Calculated properties

r2SCAN+SOC gives a neutral Ti-on-Mo antisite in Ti5MoC4Si2 (space group P3m1) (48-atom cell, from the pure elements) (remark: doubtful: it includes the strain energy of another functional's geometry) a ΔEf of -1.29 eV.

AM05 predicts that a neutral Ga-on-In antisite (site 5 of 5) in In5GaNAs5 (space group P1) (24-atom cell, from the pure elements) (remark: doubtful: it includes the strain energy of another functional's geometry) has a ΔEf of -0.41 eV.